H_i near the SiO2/GaN interfaces (polar faces of GaN), Ga-face (0001) GaN against a-SiO2, interface 1, 1.8 Å into the amorphous side, neighbours 1 O (charge +1) or 1 Si (charge -1)
functional: TASK
remark: one site in one model; a metastable level in HSE06; includes a wider rearrangement of the stack; the H stays a proton, with its electrons on the stack's own atoms; its depth differs with its charge; the same calculation in HSE06 missed its lab check
thermodynamic charge transition level ε(+1/0) referenced to the GaN valence band maximum: 2.91 eV

near-interfacial O vacancy in the Al2O3/In0.5Ga0.5As(001) heterostructure (As-terminated substrate), 3.6 Å into the amorphous Al2O3 from interface 2, the lower As-terminated (001) face of In0.5Ga0.5As against Al2O3, at a site bonded to 3 Al
functional: TASK
remark: one site in one model; one charge is only metastable; the glass itself may hold the carrier; includes a wider rearrangement of the stack; a lower structure may be missing; the same calculation in HSE06 missed its lab check
thermodynamic charge transition level ε(+2/+1) referenced to the In0.5Ga0.5As valence band maximum: 1.63 eV

hexagonal MoC (P-6m2, #187), iridium diffusion by exchange with a vacancy, substitutional on the Mo site, paired with V_Mo
functional: PBEsol on r²SCAN geometries
remark: not checked against measurements
solute–vacancy binding energy (positive = attractive): 0.51 eV

(0001) face of wurtzite-structure ZnO after hydroxylation, carrying 5.6 OH bridges per nm², Ti atom (in C9H21O3Ti; bonded to 3 O, and to 2 O of the surface) of the adsorbed product of the step O-H* + Ti(OiPr)4 → O-Ti(OiPr)3* + iPrOH, adsorbed at a surface density of 0.92 × 10¹⁴ per cm²
functional: r²SCAN ΔSCF on r²SCAN+rVV10 geometries
remark: not checked against measurements; the slab has an unscreened polarization field; the product may have lower forms; less sure for a transition metal in a compound
core-level Ti 2p3/2 binding-energy shift (relative to Ti bonded to 4 O in gaseous Ti(OiPr)4): -2.75 eV
initial-state part of the Ti 2p3/2 shift (relative to Ti bonded to 4 O in gaseous Ti(OiPr)4): -1.69 eV
final-state (screening) part of the Ti 2p3/2 shift (relative to Ti bonded to 4 O in gaseous Ti(OiPr)4): -1.06 eV

InAlP2 (P-4m2) with C on 6.25% of the Al sites (6.8×10²⁰ cm⁻³), ordered alloy, periodic array of neutral dopants, at the undoped r2SCAN lattice, site symmetry m, no spin-orbit coupling
functional: TASK on r²SCAN geometries
remark: not checked against measurements; another form is close in energy, and other methods may prefer it
impurity potential seen by electrons 0.14 eV from E_C at a crystal momentum transfer of 1.11 Å⁻¹ (rms matrix element × V_cell): 73 eV Å³

K/Ta co-doped perovskite CaTiO3 (1 K_Ca + 1 Ta_Ti per 8 f.u.), one SQS supercell relaxed to zero stress, P1 symmetry, pseudocubic a ≤ b ≤ c
functional: PBEsol on r²SCAN+rVV10 geometries
remark: not checked against measurements
mean Z*_aa(Ti): 6.97 e
site-averaged b-axis Born effective charge of titanium: 6.76 e
mean Born effective charge Z*_cc of Ti: 6.79 e
mean Z*_aa(Ta): 7.71 e
site-averaged b-axis Born effective charge of tantalum: 7.59 e
mean Born effective charge Z*_cc of Ta: 7.73 e

reaction Ni(dmap)2* → Ni(CH3N(CH3)CH2C(CH3)O)(dmap)* + H* on Al/Ni-terminated NiAl(110) precovered with 1.8 CH3CH(CH2)CH3 per nm², 1.64 nm² cell, dmap: 1-dimethylamino-2-propoxide
functional: RPBE//rev-vdW-DF2
remark: the barrier may be far too high, as the path may not begin at the reactant's lowest pose; any barrier to entering the layer is left out
transition-state energy referenced to the vapour-phase reactant: 1.72 eV

interstitially incorporated K in amorphous Ru50Zr50, geometry-optimized from the largest cavities, site average
functional: RPBE on r²SCAN geometries
remark: not checked against measurements; a learned potential made the glass
dissolution energy relative to bulk K: 3.96 eV
saddle-point energy of the lowest-barrier hop relative to bulk K: 5.02 eV

a single Al adatom at a B step (with a triangular microfacet) of Hf(0001)
functional: transition-state theory on PBEsol
remark: the same calculation in r2SCAN+rVV10 missed its lab check on barriers
single-path rate of adatom descent at the step via the hopping mechanism at 25 °C: 3.8e-05 s⁻¹
single-path rate of adatom descent at the step via the hopping mechanism at 100 °C: 0.10 s⁻¹
single-path rate of adatom descent at the step via the hopping mechanism at 250 °C: 800 s⁻¹
single-path rate of adatom descent at the step via the hopping mechanism at 400 °C: 120000 s⁻¹

wurtzite GaN (P63mc), Be on Ga's site next to Ca on Ga's site, net spin 0 μB at charge 0 and 1 μB at charge -1
functional: DFT-HSE06
remark: the carrier changes its orbital on the way; one vibration describes it poorly; from an extrapolated curve; such barriers missed their lab check, and real ones can be far lower
classical barrier for electron capture at charge state 0 (configuration-coordinate diagram): 0.18 eV

amorphous indium gallium zinc oxide (In:Ga:Zn = 1:2:1 in atomic ratio) with interstitial oxygen, at a site where it rests at charge 0 as a peroxide ion, with O bonded to Ga at 1.93 Å, Zn at 1.99 Å, and O bonded to Ga at 1.84 Å
functional: HISS
remark: a learned potential made the glass; not checked against measurements, and a related check on crystals missed; a single hole may be bound too weakly; one site in one model
acceptor level (0/-) below E_c: 1.15 eV
double acceptor level (-/2-) below E_c: 2.00 eV
acceptor ionization energy (0/-): 2.67 eV
double acceptor level (-/2-) above E_v: 1.82 eV

ordered Hf0.5Zr0.5O2 (Pc, #7), zirconium vacancy defect adjacent to tantalum substituting for hafnium, polar orthorhombic phase, alternating Hf/Zr (001) layers, charge state -1
functional: DFT-r2SCAN
O Bader charge (one atom, 1.4 Å from the defect center): -1.23 e
O Bader charge (one atom, 1.5 Å from the defect center): -1.18 e
O Bader charge (one atom, 2.5 Å from the defect center): -0.77 e
O Bader charge (one atom, 2.6 Å from the defect center): -1.30 e
Bader charge on a single O atom at 2.8 Å from the defect centre, the lower of 2 distinct values there: -1.25 e
Bader charge on a single O atom at 2.8 Å from the defect centre, the higher of 2 distinct values there: -0.63 e

SiH3N(CH3)2 adsorbed on the Si-terminated TaSi2(10-12) surface pre-covered by 7.9 Br nm⁻², surface cell area 1.53 nm²
functional: RPBE//rev-vdW-DF2
remark: the same calculation in rev-vdW-DF2 missed its lab check on clean surfaces; the surface itself rearranges; an adsorbed state may be short-lived; it may split as it lands; the layer has a lower arrangement that the search missed; may include a further rebuilding of the surface; it binds differently on the clean surface
change in adsorbate binding energy from the clean surface (positive = weakened, negative = strengthened): 0.71 eV

GaAs, arsenic vacancy defect adjacent to selenium substituting for arsenic, in the most stable geometry along its diffusion pathway
functional: DFT-HSE06
remark: the pair may not be bound; a rival form or path lies close; the same calculation in r2SCAN missed its lab check
relaxation volume of the defect with charge +2, electron chemical potential at the VBM: -0.9 Å3
relaxation volume at charge +2, Fermi level at the bottom of the conduction band: 36.6 Å3

decomposition of SiH4* to SiH3* + H* on Co/Si-terminated CoSi(100) preloaded with 1.9 (Cp)/nm², surface cell area 1.56 nm²
functional: r²SCAN+rVV10//rev-vdW-DF2
remark: the same calculation in rev-vdW-DF2 missed its lab check on clean surfaces' barriers; the slab's lower magnetic state isn't used
energy barrier for the surface reaction from the adsorbed initial state: 0.19 eV
reverse activation barrier from the separately adsorbed products: 0.69 eV
transition-state energy referenced to the vapour-phase reactant: -1.14 eV

vacancy on the C site near the SiO2-on-4H-SiC(11-20) interface, 4H-SiC side of interface 1, depth 2.3 Å, site with 4 Si neighbors
functional: DFT-HSE06
remark: one site in one model; the carrier is trapped on other atoms nearby; involves a charge that breaks a bond of the interface's own; this method missed its lab check
C-13 Fermi contact hyperfine constant A_iso of the most spin-polarized atom, charge state +1: 56.4 MHz

exchange reaction Ti(CH3)Cl3(g) + Al(C2H5)3(g) → Ti(C2H5)Cl3(g) + Al(C2H5)2(CH3)(g)
functional: transition-state theory with Eckart tunneling on r²SCAN-D4//ωB97X-D3(BJ)
remark: not checked against measurements
log10 of the high-pressure-limit rate constant (cm³ molecule⁻¹ s⁻¹) at 100 °C: -18.3
log10 of the high-pressure-limit rate constant (cm³ molecule⁻¹ s⁻¹) at 200 °C: -17.9
log10 of the high-pressure-limit rate constant (cm³ molecule⁻¹ s⁻¹) at 300 °C: -17.6
log10 of the high-pressure-limit rate constant (cm³ molecule⁻¹ s⁻¹) at 400 °C: -17.3

clean W(110) surface after uptake of 4.7 I atoms/nm², removal of one surface atom as WI4(g), 0.85 nm² surface cell
functional: r²SCAN+rVV10
remark: not checked against measurements; an upper bound
E_removal (easiest site found, any ligands from the surface): 12.32 eV

a 3-atom Ti cluster on monolayer MoSe2
functional: r²SCAN+rVV10
remark: this method missed its lab check; reactions weren't searched for, so a lower one may exist
ΔE (surface-bond-breaking vs lowest-energy intact configuration): -3.09 eV

amorphous In-Ga-Zn-O (In:Ga:Zn = 1:1:4), Ga atom (bonded to 4 O; 3.63 Å from the defect) at interstitial H (charge -1; as H on metal; nearest metals Zn at 1.8 Å, Ga at 1.8 Å, Zn at 2.2 Å, Zn at 2.5 Å and Zn at 2.7 Å)
functional: LAK on r²SCAN geometries
remark: such values missed their lab check; a learned potential made the glass; usually not the lowest form at this charge; the sign means little, as η is near 1
⁷¹Ga C_Q: -11.4 MHz

wz-AlN with a cation-site Y concentration of 33.3%, (0001) film, biaxial strain ε = -1%, one Al32Y16N48 quasirandom cell, lowest-lying unconstrained +P to −P path found, 48 f.u.
functional: r²SCAN+rVV10
remark: not checked against measurements
ferroelectric switching barrier: 23.6 meV per formula unit

fluorinated α-Al2O3(0001), with 10.2 F per nm², ligand transfer F* + SiCl3(CH3) → Cl* + SiFCl2(CH3), which hands Cl to a top Al atom (originally bonded to 2 O and 2 F), 1.37 nm² cell
functional: RPBE//r²SCAN+rVV10
remark: r2SCAN+rVV10 missed its lab check on barriers; the barrier may be largely the molecule's release from another site; the starting site has a lower form
forward activation barrier starting from the adsorbed reactant: 0.53 eV
transition-state energy relative to the separated reactants: 1.00 eV
reverse barrier from the adsorbed products: 0.32 eV

diamond cubic Si (Fd-3m), Pt on Si's site next to S on Si's site, charge 0, spin 1, about C3v symmetry, nucleus: Si with 1 Pt at 2.32 Å and 3 Si at 2.34 to 2.36 Å, 2.32 Å from the atom with the most spin, mean of 3 alike
functional: DFT-HSE06
remark: the ground state is unsure; sensitive to the k-mesh; rough, as it's sensitive to the k-mesh; the isotropic part lacks core polarization
eigenvalue of A(²⁹Si) closest to zero: -56.5 MHz
middle principal silicon-29 HFC value by magnitude: -57.4 MHz
²⁹Si HF tensor principal value A_ii (largest in magnitude): -85.6 MHz

the aqueous cleavage of the Si-O bond of SiF2-O in the ring SiF2O(SiH2O) (a cluster model of strained SiO2) by H3PO4, 3 further explicit waters, etchant at 1 mol/L, associative path
functional: ωB97M-V/SMD//B3LYP-D4
remark: this method missed its lab check; the change with temperature is unreliable
Gibbs free energy barrier at 80 °C (largest rise from the reactants or any preceding minimum): 44.3 kJ mol⁻¹
log10 of the per-bond transition state theory rate in s⁻¹ at 80 °C in 1 M etchant: 6.3
Gibbs free energy barrier at 160 °C (largest rise from the reactants or any preceding minimum): 59.7 kJ mol⁻¹
log10 of the per-bond transition state theory rate in s⁻¹ at 160 °C in 1 M etchant: 5.8

decomposition of adsorbed SiHI3 to adsorbed SiHI2 and adsorbed I on silicon-terminated HfSi(210) (indexed with b < c < a)
functional: harmonic transition-state theory on optB88-vdW//rev-vdW-DF2
remark: the same calculation in rev-vdW-DF2 missed its lab check on barriers; it probably has a faster way to split; further bonds break past the saddle
log₁₀ of the surface reaction probability per collision from the gas phase at 300 °C: 0.0

InGaZnO4 (amorphous, quench rate = 270 K/ps), Zn atom (with a share of the trapped electrons; neighbours O at 2.01, 2.02 and 2.26 Å; nearest metal Zn at 2.84 Å; 1.58 Å from the defect) at an O vacancy with one H 2.3 Å away (charge -1; as H on metal; the missing O was bonded to 2 In and 2 Zn; the metals nearest to the vacant site are Zn at 1.6 Å, In at 1.8 Å, Zn at 1.9 Å, In at 2.3 Å and Ga at 3.4 Å)
functional: LAK ΔSCF on r²SCAN geometries
remark: not checked against measurements; a learned potential made the glass; it may ionize in a larger cell; metals trap two of the electrons, and in HSE06 such forms are almost never as stable as charge +1; without the cell's charged background, about 0.2 eV higher per unit of positive charge
E_B(Zn 2p) − ⟨E_B(Zn 2p, defect-free film)⟩: 0.00 eV

originally adsorbate-free Ge(100) with buckled dimer rows in p(2×2) order, with 6.3 N nm⁻² added by adsorption, reaction 1/2 N2(g) → N(surface), 1.28 nm² surface cell
functional: rev-vdW-DF2//r²SCAN+rVV10
remark: r2SCAN+rVV10 missed its lab check on metals; a rebuilt layer, which a real surface needn't reach
mean energy of reaction for building up this coverage from zero: 0.20 eV
mean ΔE_rxn from 3.1 nm⁻² up to this coverage: 0.26 eV

MgO, scandium substituting for magnesium, N↑ − N↓ equivalent to 0 μB at q = +1 and 1 μB at q = 0
functional: DD-r²SCAN
remark: the carrier changes its orbital on the way; such barriers missed their lab check, and real ones can be far lower
Marcus barrier height for electron trapping at the defect with charge +1: 0.00 eV

gas-phase reaction Mo(MeCp)(CO)(NO) + Si(NH2)(OSiH3)3 → MoH(NHSi(OSiH3)3)(MeCp)(CO)(NO), second reactant: a molecular model of an amino group on oxide; surface modeled: silicon oxynitride
functional: r²SCAN-D4//ωB97X-D3(BJ)
remark: not checked against measurements
ΔH‡(298 K) relative to separated reactants on the singlet surface: -38.8 kJ mol⁻¹

In-Zn-O in the amorphous phase (In:Zn at. ratio 2:1), Zn atom (bonded to 5 O; 3.46 Å from the defect) at interstitial H (charge -1; as H on metal; nearest metals In at 1.8 Å, Zn at 2.2 Å, Zn at 2.5 Å, In at 2.7 Å and In at 3.0 Å)
functional: HSE06 on r²SCAN geometries
remark: such values missed their lab check; a learned potential made the glass; usually not the lowest form at this charge; includes a lasting rearrangement of the glass
⁶⁷Zn quadrupole coupling C_Q (eQV_zz/h): 13.4 MHz

near-interface V_Ga at HfO2/GaAs(110), GaAs side of interface 2, 7.1 Å in, lower GaAs (110) face against HfO2, 4 As first neighbours
functional: DFT-r2SCAN
remark: one site in one model; the defect moves or rebonds away from this site; the same calculation in HSE06 missed its lab check
effective U for charge state +2: -0.47 eV
effective U for charge state +1: 0.68 eV
effective U for charge state 0: -0.33 eV
effective U for charge state -1: 0.22 eV

cubic Au (Fm-3m, #225), substitutional Mo on the Au site at the 1/2⟨110⟩ 60° dislocation, Burgers vector b = 1/2⟨110⟩, ξ = ⟨110⟩, glide on (111), linear defect density of 1 per 8.7 Å
functional: DFT-PBEsol
d_NN(Mo) at the dislocation core: 2.75 angstrom
q_Löwdin(Mo) at the dislocation core: -0.17 e
distance of the lowest-energy site from the dislocation core centre: 1.3 angstrom
percentage excess in Voronoi volume at its preferred site in the pristine core: -0.9 %